DFT (r2SCAN) run on TiSi (Cmcm) finished: dω_max/dP = 5.1 cm-1/GPa, −d ln ω_max/d ln V = 1.68, min. Grüneisen γ (modes ≥ 50 cm-1) = 1.36, K0 = 153 GPa